Computed values

Ga2AlP2Sb (No. 156) by PBEsol -> lattice constant a 4.011 Å, unit-cell parameter c 9.841 Å, density 4.241 g cm⁻³, mean nearest-neighbour (NN) spacing 2.403 Å, smallest interatomic separation 2.352 Å
SnMoS4 (P21/m) by PBE+D3(BJ) -> density 4.770 g cm⁻³, mean nearest-neighbour (NN) spacing 2.479 Å, lattice constant a 6.022 Å, length of lattice vector b 3.436 Å, unit-cell parameter c 11.68 Å, angle between the a and c axes of the conventional cell 99.08 °
MoB4 (molybdenum boride) (No. 71), (110) facet, slab thickness = 7.6 Å by PBE -> surface energy σ 1.98 J m⁻²
3C-SiC (F-43m), neutral Si vacancy, 32-atom cell by PBE -> mean outward displacement of first-shell atoms from the defect site 0.174 Å, maximum change in position of a host atom 0.174 Å